DFT results

formula; system; method; remark; result
gaseous Zr(OiPr)⁺; triplet, cation of: isopropoxozirconium; ωB97X-D3(BJ); -; zero-point energy 2.686 eV
gaseous Y(SiH3)3⁻; doublet, anion of: tris(silyl)yttrium; ωB97X-D3(BJ); -; zero-point energy 1.855 eV
gaseous ZnBr; name: zinc monobromide; ωB97X-D3(BJ); -; "zero-point energy 0.017 eV; harmonic wavenumber 282 cm-1"
gaseous Cr(acac)⁻; septet, anion of: (acetylacetonato)chromium; ωB97X-D3(BJ); -; zero-point energy 3.033 eV
gaseous Ga(C5Me5)⁺; doublet, cation of: (pentamethylcyclopentadienyl)gallium; ωB97X-D3(BJ); a structure keeps a stray imaginary mode; zero-point energy 5.990 eV
gaseous FeF2(CO)4⁻; doublet, rearranged, anion of: tetracarbonyldifluoroiron; ωB97X-D3(BJ); -; zero-point energy 1.012 eV
gaseous Si(OMe)3⁻; singlet, anion of: trimethoxosilicon; ωB97X-D3(BJ); -; zero-point energy 3.423 eV
gaseous IrHCl2⁺; quartet, cation of: dichlorohydridoiridium; ωB97X-D3(BJ); -; zero-point energy 0.258 eV
gaseous ReO(NH2); name: amidooxorhenium; ωB97X-D3(BJ); -; "zero-point energy 0.749 eV; lowest harmonic wavenumber 191 cm-1; highest harmonic wavenumber 3676 cm-1"
gaseous HfCl3(SMe); name: trichloro(methanethiolato)hafnium; ωB97X-D3(BJ); -; zero-point energy 1.170 eV
gaseous Cu(NHMe)⁺; doublet, cation of: (methylamido)copper; ωB97X-D3(BJ); -; "zero-point energy 1.424 eV; lowest harmonic wavenumber 99 cm-1; highest harmonic wavenumber 3508 cm-1"
gaseous LaBr2⁺; singlet, cation of: lanthanum dibromide; ωB97X-D3(BJ); -; zero-point energy 0.039 eV
gaseous CoCl2(OMe2)⁻; triplet, in loosely held pieces, anion of: dichloro(dimethyl ether)cobalt; ωB97X-D3(BJ); -; zero-point energy 2.262 eV
gaseous Ir(O2CH)⁺; doublet, cation of: (formato)iridium; ωB97X-D3(BJ); -; "zero-point energy 0.662 eV; lowest harmonic wavenumber 384 cm-1; highest harmonic wavenumber 3196 cm-1"
gaseous SiO(OH)⁺; singlet, cation of: hydroxooxosilicon; ωB97X-D3(BJ); -; zero-point energy 0.444 eV
gaseous Si(OMe)3(OPh); name: trimethoxy(phenoxy)silane; ωB97X-D3(BJ); -; zero-point energy 6.161 eV
gaseous AlBr3(PMe3); name: tribromo(trimethylphosphine)aluminium; ωB97X-D3(BJ); -; zero-point energy 3.251 eV
gaseous InMe2(OAc)⁻; doublet, rearranged, anion of: (acetato)dimethylindium; ωB97X-D3(BJ); -; zero-point energy 3.261 eV
gaseous CFClBrI⁻; doublet, anion of: bromochlorofluoroiodomethane; ωB97X-D3(BJ); -; "zero-point energy 0.217 eV; lowest harmonic wavenumber 54 cm-1; highest harmonic wavenumber 1052 cm-1"
gaseous ZrHCl2⁻; triplet, anion of: dichlorohydridozirconium; ωB97X-D3(BJ); a ground state's spin is unsure; zero-point energy 0.153 eV
gaseous Zr(MeCp)2(OMe); name: methoxobis(methylcyclopentadienyl)zirconium; ωB97X-D3(BJ); -; zero-point energy 7.265 eV
gaseous InH(NMe3); name: hydrido(trimethylamine)indium; ωB97X-D3(BJ); -; zero-point energy 3.463 eV
gaseous P(SH)3⁺; doublet, cation of: tris(sulfanyl)phosphine; ωB97X-D3(BJ); -; "zero-point energy 0.855 eV; lowest harmonic wavenumber 156 cm-1; highest harmonic wavenumber 2707 cm-1"
gaseous Sn(vinyl)4; name: tetravinyltin; ωB97X-D3(BJ); -; zero-point energy 4.594 eV